Computed values

Within RPBE//rev-vdW-DF2, the reaction Co(tmeda)* → Co(CH3N(CH3)CH2CHN(CH3)CH3)* + H* on Al/Co-terminated CoAl(110) (tmeda: tetramethylethylenediamine) (remark: may include the slab's own magnetism; the barrier may be too low, as DFT didn't follow the whole path) is found to have a transition-state energy relative to the adsorbed reactant of 1.29 eV.

Within r²SCAN on r²SCAN+rVV10 geometries, a C atom (in C3H7ClSi; bonded to 2 H and 2 C) of the adsorbed product of the step O-Si(nPr)Cl2* + H → O-Si(nPr)Cl* + HCl (earlier: Si(nPr)Cl3 binds at O-H and loses Cl as HCl) on α-cristobalite SiO2(101) with 4.9 single silanols per nm² (coverage 0.61 per nm²) (remark: the product may have lower forms) is found to have a ground-state partial charge on C from Bader analysis of 0.07 e, a Bader charge on C in the core-hole state, including the charge of the hole of -1.05 e and a Bader electron gain ΔN of the adsorbate in response to core ionization (overestimates the transferred charge) of 0.07.

An O atom (bonded to 3 In at 2.11 to 2.14 Å) in amorphous In-Ga-Zn oxide (In:Ga:Zn = 5:1:3) (defect-free, quenched sample 2) was studied in DFT-r2SCAN (remark: such values missed their lab check; a learned potential made the glass), where its C_Q(¹⁷O) equals 4.67 MHz and its η (EFG) equals 0.15.

the 180° domain wall on (110) in polar orthorhombic (Pca21) Hf0.5Zr0.5O2 (with the tetragonal pattern kept and the polar layers shifted by half a cell, cations ordered in planes that alternate along b) was studied in DFT-PBEsol (remark: not checked against measurements), where its change in polarization across the wall, with oxygen staying in its cation tetrahedron equals 109.1 μC/cm2.

Within RPBE, Ge lattice diffusion in face-centred cubic Cu (remark: the same calculation in r2SCAN missed its lab check) is found to have a relative energy of substitutional Ge, referenced to the most stable Ge state there of 0.00 eV and a substitutional germanium–copper vacancy pair energy relative to the most stable germanium state there of 0.84 eV.

A Ni(Si) center in 4H-SiC (Si_h site, net magnetic moment 1 μB when the charge is +1 and 2 μB when it is 0) was studied in DFT-HSE06 (remark: such barriers missed their lab check, and real ones can be far lower), where its Marcus hole-capture barrier, q = 0 equals 0.01 eV.

Within HISS + one-dimensional multiphonon theory with HSE06 coupling, an Ag(Ga) center in indium gallium zinc oxide (InGaZnO4) (P2/m) (ordered cation arrangement, net magnetization 0 μB (q = 0), 1 μB (q = -1)) (remark: such values missed their lab check badly, and real capture can be far faster) is found to have an electron capture cross section by direct multiphonon emission at 300 K for the defect in charge state 0 of 4.7e-18 cm².

An O atom (bonded to 1 In and 2 Ga; to 2 In and 2 Ga without the defect; 2.55 Å from the defect) at an O vacancy holding one H (charge -1; as H on metal; the missing O was bonded to 1 In and 2 Ga; nearest metals In at 1.5 Å, Ga at 1.7 Å, Ga at 2.7 Å, Ga at 3.5 Å and In at 3.7 Å) in amorphous In-Ga oxide (In:Ga = 1:1) was studied in LAK on r²SCAN geometries (remark: such values missed their lab check; a learned potential made the glass; metals trap two of the electrons, and in HSE06 such forms are almost never as stable as charge +1; the sign means little, as η is near 1), where its C_Q(¹⁷O) equals -3.89 MHz.